Simulation summary

GaSbO4 (P-421m) was studied in r2SCAN, where its density equals 6.54 g/cm³, its energy above competing phases equals -102 meV/atom and its cohesive energy equals 4.55 eV/atom. When GaSbO4 (rutile, P42/mnm) is measured, the density is 6.54 g/cm³. Within r2SCAN+rVV10, ZnSeF6 (P-1, #2) is found to have a density of 3.85 g/cm³, an energy above competing phases of 88 meV/atom and a cohesive energy of 3.25 eV/atom. Ta6GeBi (P4/nmm, #129) was studied in r2SCAN, where its density equals 14.37 g/cm³, its energy above competing phases equals 72 meV/atom, its cohesive energy equals 6.83 eV/atom and its states at Fermi level equals 0.73 per eV per atom. Within r2SCAN, NiGe3 (P-3m1) is found to have a density of 6.93 g/cm³, an energy above competing phases of 190 meV/atom, a cohesive energy of 4.01 eV/atom and a states at Fermi level of 0.35 per eV per atom. GeSiS (P63/mmc) was studied in r2SCAN+rVV10, where its density equals 3.40 g/cm³, its energy above competing phases equals 187 meV/atom, its cohesive energy equals 4.17 eV/atom and its states at Fermi level equals 0.03 per eV per atom. Ga2PdO5 (P2/m, #10) was studied in r2SCAN, where its density equals 6.17 g/cm³, its energy above competing phases equals 9 meV/atom and its cohesive energy equals 4.46 eV/atom. GaAg3BaSe4 (I222, #23) was studied in r2SCAN, where its density equals 6.42 g/cm³, its cohesive energy equals 3.45 eV/atom and its states at Fermi level equals 0.008 per eV per atom. SnRh4Fe3 (Im-3m, #229) was studied in r2SCAN, where its density equals 10.25 g/cm³, its energy above competing phases equals 58 meV/atom, its cohesive energy equals 5.13 eV/atom and its states at Fermi level equals 0.70 per eV per atom.